Simulation summary

lithium guanidinate (CH4LiN3) in P21/c; r2SCAN+rVV10; dNN(N–H) 1.02 Å; dNN(C–N) 1.33 Å; dNN(Li–N) 2.04 Å
K2AlF5 in P4/mmm; r²SCAN; dNN(Al–F) 1.79 Å; dNN(K–F) 2.80 Å
Chevrel phase Mo6InS8; r²SCAN; dNN(Mo–S) 2.40 Å; dNN(In–S) 2.53 Å
LuCu2O4 in I41/a; r²SCAN; dNN(Cu–O) 1.87 Å; dNN(Lu–O) 2.32 Å